Calculated properties

According to r2SCAN-D4//ωB97X-D3(BJ), the reaction FeS(g) + e⁻ → Fe⁺(g) + S⁻(g) + e⁻ (remark: not checked against measurements; a ground state's spin is unsure) has a thermodynamic threshold (T = 0 K) of 9.52 eV.